Computed values

| crystal | system | theory | remark | result |
|---|---|---|---|---|
| gaseous GeH3(CF3) | name: (trifluoromethyl)germane | r²SCAN-D4//ωB97X-D3(BJ) | not checked against measurements | vertical ionization energy 11.48 eV; adiabatic ionization energy 10.22 eV |
| gaseous CdBr2 | name: cadmium dibromide | PBE0-D3(BJ)//ωB97X-D3(BJ) | - | vertical ionization energy 10.16 eV |
| gaseous Nb(NtBu)(OH) | name: (tert-butylimido)(hydroxo)niobium | r²SCAN-D4//ωB97X-D3(BJ) | not checked against measurements; a ground state's spin is unsure | vertical ionization energy 6.48 eV; adiabatic ionization energy 6.22 eV; vertical electron affinity 0.58 eV; adiabatic electron affinity 0.86 eV; anion vertical detachment energy 1.13 eV |
| gaseous PFBr | name: bromofluorophosphorus | CCSD(T)//ωB97X-D3(BJ) | not checked against measurements | vertical ionization energy 8.75 eV; adiabatic ionization energy 8.57 eV; vertical electron affinity 1.12 eV; adiabatic electron affinity 1.36 eV; anion vertical detachment energy 1.55 eV |
| gaseous Ta(NtBu)(NMe2)3 | name: (tert-butylimido)tris(dimethylamido)tantalum | ωB97M-V//ωB97X-D3(BJ) | not checked against measurements | vertical ionization energy 7.42 eV; adiabatic ionization energy 7.10 eV |
| gaseous SbH | name: antimony monohydride | CCSD(T)//ωB97X-D3(BJ) | not checked against measurements | vertical ionization energy 8.62 eV; adiabatic ionization energy 8.63 eV; vertical electron affinity 1.21 eV; adiabatic electron affinity 1.22 eV; anion vertical detachment energy 1.21 eV |
| gaseous GeMeCl2 | name: dichloro(methyl)germanium | ωB97M-V//ωB97X-D3(BJ) | not checked against measurements | vertical ionization energy 8.78 eV; adiabatic ionization energy 7.65 eV; vertical electron affinity 2.00 eV; adiabatic electron affinity 2.91 eV; anion vertical detachment energy 3.50 eV |
| gaseous SiClBrI2 | name: bromochlorodiiodosilane | ωB97M-V//ωB97X-D3(BJ) | - | vertical ionization energy 9.70 eV |